Computed values

| compound | space group | method | result |
|---|---|---|---|
| Ge2La3Ru | Pnma, orthorhombic | r2SCAN meta-GGA | La 5d electron count per atom (filled states) 2.1; mean energy of the filled lanthanum 5d states measured from the Fermi level -1.81 eV; La 4f electron count per atom (filled states) 0.2; mean energy of the filled lanthanum 4f states measured from the Fermi level -1.28 eV; Ru 4d electron count per atom (filled states) 7.3; mean energy of the filled ruthenium 4d states measured from the Fermi level -1.95 eV |
| Li7P3S11 | P-1, triclinic | r2SCAN meta-GGA | P 3p electron count per atom (filled states) 2.8; S 3p electron count per atom (filled states) 4.8; barycentre of the filled part of the S 3p band referenced to the valence band edge E_v -2.04 eV |
| I4InRb | R3c, rhombohedral | r2SCAN+rVV10 | Rb 4p electron count per atom (filled states) 6.0; barycentre of the filled part of the Rb 4p band referenced to the valence band edge E_v -9.81 eV; In 5s electron count per atom (filled states) 1.0; barycentre of the filled part of the In 5s band referenced to the valence band edge E_v -5.52 eV; In 5p electron count per atom (filled states) 1.6; I 5p electron count per atom (filled states) 5.3 |
| La4C2Br5 | Immm | r2SCAN+rVV10 | La 5d electron count per atom (filled states) 1.9; mean energy of the filled lanthanum 5d states measured from the Fermi level -3.52 eV; La 4f electron count per atom (filled states) 0.2; mean energy of the filled lanthanum 4f states measured from the Fermi level -2.80 eV; C 2p electron count per atom (filled states) 3.0; mean energy of the filled carbon 2p states measured from the Fermi level -3.69 eV |
| C34H30N4O2 | P-1, triclinic | r2SCAN+rVV10 | C 2p electron count per atom (filled states) 2.8; barycentre of the filled part of the C 2p band referenced to the valence band edge E_v -4.85 eV; H 1s electron count per atom (filled states) 0.7; barycentre of the filled part of the H 1s band referenced to the valence band edge E_v -5.95 eV; O 2p electron count per atom (filled states) 4.7; barycentre of the filled part of the O 2p band referenced to the valence band edge E_v -4.52 eV |
| NaAcSe2 | R-3m | r2SCAN+rVV10 | Ac 6d electron count per atom (filled states) 1.8; Ac 5f electron count per atom (filled states) 0.5; barycentre of the filled part of the Ac 5f band referenced to the valence band edge E_v -1.79 eV; Se 4p electron count per atom (filled states) 4.8; barycentre of the filled part of the Se 4p band referenced to the valence band edge E_v -1.11 eV |
| LaScSi3 | Cmcm, orthorhombic | r2SCAN meta-GGA | La 5d electron count per atom (filled states) 2.4; mean energy of the filled lanthanum 5d states measured from the Fermi level -2.76 eV; La 4f electron count per atom (filled states) 0.2; mean energy of the filled lanthanum 4f states measured from the Fermi level -1.59 eV; Sc 3d electron count per atom (filled states) 1.9; mean energy of the filled scandium 3d states measured from the Fermi level -1.74 eV |
| Ga2In5Mg12 | C2/m, monoclinic | r2SCAN meta-GGA | Ga 4p electron count per atom (filled states) 3.4; mean energy of the filled gallium 4p states measured from the Fermi level -2.43 eV |